{"compound": "KLaTi2O6", "space_group": "Amm2", "method": "DFT (PBEsol)", "volume [Å^3/atom]": 11.8}
{"compound": "CdZnTe2", "space_group": "Amm2", "method": "r2SCAN+D3(BJ)", "volume [Å^3/atom]": 27.1}
{"compound": "Mn2Ir", "space_group": "C2/m", "system": "under 6 GPa", "method": "MACE-MPA-0 (machine-learned potential)", "volume [Å^3/atom]": 11.9}
{"compound": "CIN", "space_group": "Pmmn", "method": "r2SCAN+D3(BJ)-ATM", "volume [Å^3/atom]": 26.7}
{"compound": "TiMnFe2Ir2Al2", "space_group": "P-4m2", "method": "DFT (PBEsol)", "volume [Å^3/atom]": 12.7}
{"compound": "Ti6In2N", "space_group": "P4/mmm", "method": "r2SCAN meta-GGA", "volume [Å^3/atom]": 16.1}
{"compound": "BaLi2GeS4", "space_group": "I-4", "method": "PET-OMat-S (machine-learned potential)", "volume [Å^3/atom]": 26.1}
{"compound": "Ba2Ir2Al7Ga", "space_group": "P2/m", "method": "r2SCAN meta-GGA", "volume [Å^3/atom]": 21.6}